DFT results

formula, space group, functional, refractive index at 52° from [001] at a wavelength of 589 nm, real part of the refractive index at 589 nm with the electric field 36° off the a axis, refractive index at 589 nm for light polarized along b
C15H16N2O, Cc, r²SCAN+rVV10 shifted to the HSE06 gap, 1.59, 1.90, 1.99